DFT results

| Crystal | Symmetry | Case | Theory | Remark | Result |
|---|---|---|---|---|---|
| Bi3Se3O | P63/m | (0001) surface, 12.1 Å film | r2SCAN+rVV10 | - | density of states within about 0.2 eV of the Fermi energy 0.366 states/eV per atom |
| orthorhombic FeSb2(001) slab | Pnnm | 4.7 Å film | r²SCAN | doubtful: the average over energy may be far from the value at the Fermi level itself, and can even change the other way | density of states within about 0.2 eV of the Fermi energy 0.613 states/eV per atom |
| tetragonal Si2C | I41/amd | - | HSE03 | - | density of states within about 0.2 eV of the Fermi energy 0.110 states/eV per atom |
| LiIrF6 | R-3 | - | LDA | - | density of states within about 0.2 eV of the Fermi energy 0.801 states/eV per atom; spin polarisation of the electronic states near the Fermi level -99.65 %; highest spin moment of any atom 1.214 μ_B |
| orthorhombic NpAl4 | Imma | - | PBEsol+D3(BJ) | not the ground state | density of states within about 0.2 eV of the Fermi energy 1.711 states/eV per atom; spin polarisation of the electronic states near the Fermi level 76.95 %; highest spin moment of any atom 3.438 μ_B |
| L12 TiAl3(111) slab | Pm-3m | 11.4 Å film | HSE06 | - | density of states within about 0.2 eV of the Fermi energy 0.244 states/eV per atom |
| SrRhZn | - | film, in (100) orientation,, about 9 Å thick (on the ordered crystal's own axes), with Ru for the outermost Rh | rMS-RPBEl | - | density of states within about 0.2 eV of the Fermi energy 0.571 states/eV per atom; spin polarisation of the electronic states near the Fermi level 10.07 %; highest spin moment of any atom 0.583 μ_B |
| V6Mo | - | (100) film, about 9 Å thick ({332} on the underlying cubic axes), with Nb for the outermost V | BEEF-vdW | - | density of states within about 0.2 eV of the Fermi energy 1.333 states/eV per atom |
| hexagonal ZrNi3Ge2(10-10) slab | P63/mmc | 6.8 Å film | PBEsol | - | density of states within about 0.2 eV of the Fermi energy 0.668 states/eV per atom |
| orthorhombic Ti7Rh(010) slab | Immm | 11.2 Å film | PBEsol | - | density of states within about 0.2 eV of the Fermi energy 1.501 states/eV per atom |
| tetragonal CaZrP | P4/nmm | - | MGGAC | - | density of states within about 0.2 eV of the Fermi energy 0.243 states/eV per atom |
| hexagonal Hf3Co2Au3(10-10) slab | P-62m | 12.0 Å film | r²SCAN | - | density of states within about 0.2 eV of the Fermi energy 0.587 states/eV per atom |